Calculated properties

r2SCAN+rVV10 gives VMoCu14 [Imm2] (in the VMoNi14 lattice) a density of states within about 0.4 eV of the Fermi level of 0.482 states/eV per atom, a spin polarisation near the Fermi level of 6.82 % and a largest spin moment on one atom of 1.696 μB. HISS gives Sr2FeNbO6 [C2/m] (+2.4% uniaxial strain along [010], other dimensions held) (remark: not the ground state) a largest spin moment on one atom of 4.252 μB, an energy relative to the unstrained cell of 6.808 meV/atom and a uniaxial stress, positive in tension of 7.225 GPa.